r2SCAN predicts that Ni_{Pd} in Pd3Se8 (palladium selenide) in R-3, #148 (1 in 9) has a substitutional energy of 0.18 eV.